Simulation summary

We ran r²SCAN on Rb2CuP in Cmcm and found that its hole eff. mass (directional harmonic avg.) is 1.773 mₑ.
We ran r²SCAN on BaTiO3 in Amm2 (remark: doubtful) and found that its hole eff. mass (directional harmonic avg.) is 1.255 mₑ.